Calculated properties

[PET-OMat-S (machine-learned potential)] PbSnSSe (Cm): V/N = 28.3 A^3/atom
[PBEsol] K2HF (#166): V/N = 20.1 A^3/atom
[EAM (force field)] Ta4W3Mo4 (#12): V/N = 16.5 A^3/atom
[SevenNet-l3i5 (machine-learned potential)] Ta4Nb2Al7 (#160): V/N = 16.5 A^3/atom
[MACE-MPA-0+D3(BJ) (machine-learned potential)] InGeS3 (#12): V/N = 23.0 A^3/atom
[PET-OMat-S (machine-learned potential)] VPt2Pd6 (#69): V/N = 15.0 A^3/atom
[rVV10] MoW3ReS9Te (#8): V/N = 19.5 A^3/atom
[r2SCAN] BaCu2InSe4 (#121): V/N = 25.4 A^3/atom